{"compound": "SrPd2Si2", "space_group": "I4/mmm", "system": "(001) surface", "method": "r2SCAN", "work function [eV]": 1.6}
{"compound": "ZrNbTe4", "space_group": "C2/m", "system": "(100) surface", "method": "r2SCAN+D4", "work function [eV]": 4.8}
{"compound": "antiperovskite Y3InC", "system": "(210) surface", "method": "r2SCAN+rVV10", "work function [eV]": 3.1}
{"compound": "CeRh2As2", "space_group": "P4/nmm", "system": "(112) surface", "method": "r2SCAN", "work function [eV]": 4.0}
{"compound": "Sc12MgCo5", "space_group": "Immm", "system": "(010) surface", "method": "r2SCAN", "work function [eV]": 3.0}
{"compound": "B2 AgZn", "system": "(211) surface", "method": "r2SCAN", "work function [eV]": 4.2}
{"compound": "TmPd2Si", "space_group": "Pnma", "system": "(211) surface", "method": "r2SCAN", "work function [eV]": 4.1}
{"compound": "Nb2Si", "space_group": "I4/mcm", "system": "(112) surface", "method": "r2SCAN", "work function [eV]": 3.9}
{"compound": "Co2AlSi2", "space_group": "P-3m1", "system": "(01-11) surface, no spin", "method": "r2SCAN", "work function [eV]": 4.7}
{"compound": "TaNb6Au", "space_group": "Pm-3", "system": "(201) surface", "method": "r2SCAN", "work function [eV]": 4.2}
{"compound": "Ni5InAl2", "space_group": "Cmmm", "system": "(221) surface, no spin", "method": "r2SCAN", "work function [eV]": 4.8}
{"compound": "Li4MgHg", "space_group": "P21/m", "system": "(11-2) surface", "method": "r2SCAN", "work function [eV]": 3.1}
{"compound": "Zr5Sb3Se", "space_group": "P63/mcm", "system": "(10-11) surface", "method": "r2SCAN", "work function [eV]": 3.8}
{"compound": "Heusler Pd2ZrAl", "system": "(110) surface", "method": "r2SCAN", "work function [eV]": 3.9}
{"compound": "Mo6Ni7", "space_group": "R-3m", "system": "(10-14) surface", "method": "r2SCAN", "work function [eV]": 4.4}
{"compound": "Ti4Nb3Mo2", "space_group": "P-1", "system": "(01-3) surface", "method": "r2SCAN", "work function [eV]": 4.5}